Computed values

When a complex of H in an interstitial position and the O vacancy in ordered Hf0.5Zr0.5O2 (Pc) (O site, 1 Hf + 2 Zr neighbours at a mean 2.11 Å, net moment 1 μB at charge -2 and 0 μB at charge -3) is calculated with DD-r²SCAN (remark: such barriers missed their lab check, and real ones can be far lower), the classical capture barrier from the configuration-coordinate curves (electron capture at charge -2) is 0.06 eV and the Marcus capture barrier (electron capture at charge -2) is 0.06 eV.
We ran HSE06 on r²SCAN geometries on an In atom (bonded to 5 O; 3.43 Å from the defect) at an O vacancy holding one H (charge +1; as H on metal; the missing O was bonded to 2 Ga and 1 Zn; nearest metals Ga at 1.7 Å, Zn at 2.1 Å, Ga at 2.8 Å, Zn at 2.9 Å and In at 3.4 Å) in amorphous 2:1:2 indium-gallium-zinc oxide (remark: such values missed their lab check, which had only other elements; a learned potential made the glass; includes a lasting rearrangement of the glass) and found that its quadrupole coupling C_Q of ¹¹⁵In is 111 MHz.
We ran r²SCAN on HSE06 geometries on a complex of a Li dopant on a Ga site and a Fe dopant on a Ga site in beta-Ga2O3 (C2/m) (charge -1, spin 2, on the Ga site with 4 O at a mean 1.84 Å and the Ga site with 6 O at a mean 2.00 Å, about C1 symmetry, nucleus: O with 3 Ga at 1.88 to 2.09 Å and 1 Fe at 2.01 Å, 2.01 Å from the atom with the most spin) (remark: in a test radical the isotropic part was over 25% off the all-electron value) and found that its isotropic ¹⁷O hyperfine coupling a is -10.7 MHz and its axial ¹⁷O hyperfine coupling b (A∥ = a + 2b) is -2.22 MHz.
When an F atom (bonded to Xe, and to Zr of the surface) of intact adsorbed XeF2 on hydroxylated monoclinic ZrO2(-111), with 4.5 bridging OH per nm² (coverage 0.75 per nm²) is calculated with HSE06 ΔSCF on r²SCAN+rVV10 geometries (remark: its lab check passed, but had no case like this; at best metastable, as a reacted form is lower; less sure, as electrons probably drifted into a level that the hole pulls down), the core-level F 1s binding energy (from the vacuum level of the adsorbate-free surface, calibrated to one measured line) is 689.97 eV.
When the band of the C-O stretch of CO bonded to Ru (mixed with the C-O stretch of CO bonded to W; one mode per cell) at the reacting site before the step W(CO)5* → W(CO)4* + CO* (earlier: W(CO)6 dissociates at its bond to CO) on bare (0001)-oriented Ru (cell area 1.0 nm²) is calculated with rev-vdW-DF2 (remark: not checked against measurements), the infrared intensity (per cell, field normal to the surface) is 12 km/mol.
We ran harmonic transition-state theory on RPBE//rev-vdW-DF2 on SiCl4(ad) → SiCl3(ad) + Cl(ad) on Co/Si-terminated CoSi(100) precovered with 13.7 × 10¹⁴ Si atoms/cm² (surface cell area 1.17 nm²) (remark: the saddle is mainly another motion than the bond's breaking; may be too fast, as any rise to the separated fragments isn't counted; the reactant is unbound in this method, so this means little) and found that its log10 of the forward rate constant in s⁻¹ (200 °C) is 2.5, its log10 of the forward rate constant in s⁻¹ (300 °C) is 4.2 and its log10 of the forward rate constant in s⁻¹ (400 °C) is 5.4.
We ran r²SCAN+rVV10 on the etch step F2(g) → F (on the site's neighbour Ge) + F (on the site's own Ge), with the surface's Ge-Ge (the named bond) parted (the first reaction of F2 near the Ge-Ge chain bond of (*Ge)(*GeH)2GeF) on Ge(110), with one H on each top Ge atom (1.36 nm² cell) and found that its change in the cell's outward dipole (with the products adsorbed, from the surface before the step) is -0.11 e Å.
When the water-solvated [Cu(C2H3O3)(H2O)] complex (distorted T-shaped, singlet, ligand bound by 1 alcohol OH and 1 carboxyl O, protonated at coordinated alcohol O; ligand, in any protonation state: glycolate) is calculated with B3LYP-D4/C-PCM with no outer waters, the O-H bond length of the most positive H is 0.972 Å, the zero-point energy is 211.1 kJ/mol and the coordination number of Cu is 3.
When a Mo vacancy near the interface of a-HfO2 on single-layer MoS2 (3.1 Å into the 2D MoS2 monolayer from interface 2, 6 S nearest neighbours) is calculated with r²SCAN+rVV10 (remark: one site in one model; not converged with the cell's size; a broken-symmetry spin state; the same calculation in HSE06 missed its lab check), the effective correlation energy U (charge +3) is 0.22 eV.
We ran RPBE//r²SCAN+rVV10 on the reaction SiH2Cl* → SiHCl* + H* (decomposition of an adsorbed fragment; the group's H moves to a surface Ge atom that is two bonds from its site) at the two atoms of one dimer (Ge-SiH2Cl and Ge-Cl) on Ge-terminated Si(001)-(2×1), clean apart from the reaction site, with Ge as the top atomic layer (2.36 nm² surface cell) (remark: not checked against measurements; the reference surface relaxed to a lower form) and found that its reaction energy is 1.17 eV and its reaction energy (to the product, at the best site found) is -0.14 eV.
We ran PBEsol on r²SCAN geometries on a Cu dopant on an Ir site in IrSi (Pnma) (rich limits from the elemental reference phases or the onset of spontaneous vacancy formation, neglecting secondary compound phases) (remark: not checked against measurements) and found that its solution energy (Ir-rich, Cu from bulk Cu) is 0.76 eV and its solution energy (Si-rich, Cu from bulk Cu) is -0.70 eV.
We ran HSE06 on r²SCAN geometries on an O atom (bonded to 2 Ga and 1 Zn; 3.03 Å from the defect) at an O vacancy (charge +2; the missing O was bonded to 3 Ga; nearest metals Ga at 1.8 Å, Ga at 2.2 Å, Ga at 2.5 Å, Zn at 2.9 Å and Zn at 3.8 Å) in amorphous Ga-Zn-O with Ga:Zn = 1:1 (remark: such values missed their lab check; a learned potential made the glass; includes a lasting rearrangement of the glass) and found that its quadrupole coupling C_Q of ¹⁷O is -4.93 MHz.
We ran ωB97M-V without VV10//ωB97X-D3(BJ) on gaseous TeMe(OSiMe3) (name: methyl(trimethylsiloxo)tellurium) (remark: not checked against measurements) and found that its mean static electronic polarizability is 17.6 Å³.
We ran HSE06 (partly with r²SCAN force constants) + T-matrix and Boltzmann transport on a Cd dopant on a C site in 4H-SiC (4H phase, C h-site, charge q = 0, 2 unpaired spins, defect density 1e20 cm⁻³) (remark: the same calculation in r2SCAN missed its lab check; leaves out scattering by the defect's spin or reorientation; from a small supercell, whose images affect the defect strongly) and found that its lattice thermal conductivity at 300 K (perpendicular to c) is 127 W/(m K) and its lattice thermal conductivity at 300 K (along c) is 118 W/(m K).
When SiH3Cl(ads) → SiH2Cl(ads) + H(ads) on Si-terminated CoSi2(111), CH2CHCH2-precovered at 6.3 nm⁻² (surface cell area 1.12 nm²) is calculated with harmonic transition-state theory on r²SCAN+rVV10//rev-vdW-DF2 (remark: the same calculation in rev-vdW-DF2 missed its lab check on clean surfaces' barriers; the surface itself rearranges; the barrier may be too high, as the path starts above the reactants' lowest state; the layer rearranges into a higher form than its reference, and a lower one may exist; the search may have missed a lower arrangement of the layer; a lower path may have been missed; DFT didn't follow the whole path), the log10 of the forward rate constant in s⁻¹ (200 °C) is -10.7, the log10 of the forward rate constant in s⁻¹ (300 °C) is -7.0 and the log10 of the forward rate constant in s⁻¹ (400 °C) is -4.4.
We ran r²SCAN on an O atom (neighbours Ga at 1.82 Å (which has 4 O), Ga at 1.88 Å (4 O), Zn at 1.96 Å (3 O); 2.97 Å from the defect) at an O vacancy (charge 0; the missing O was bonded to 1 In and 2 Zn; nearest metals Zn at 1.8 Å, In at 1.8 Å, Zn at 1.8 Å, In at 3.4 Å and In at 3.4 Å) in amorphous 1:3:2 indium-gallium-zinc oxide (remark: not checked against measurements; a learned potential made the glass; with the core hole its sign may differ) and found that its initial-state O 1s binding-energy shift (relative to its element's mean in the defect-free film) is 0.17 eV and its initial-state O 1s binding-energy shift (relative to the same atom without the defect) is 0.23 eV.